Computed values

Q: What does r²SCAN+rVV10 give for a surface Si atom (bonded to 3 Si, and to Mo of the adsorbate; 0.2 Å below the adsorbate-free surface's top heavy atom; one of 2 alike) beside reacted MoCl5 (split into Cl3Mo (on Si) and 2 × Cl (on Si)) on clean Si(100)-p(2×2) with buckled dimers (surface coverage 0.85 nm⁻²) (remark: other products may be lower)?
A: The shortest bond length Si-Si is 2.34 Å, the longest bond length Si-Si is 2.39 Å and the bond length Si-Mo (to the adsorbate) is 2.67 Å.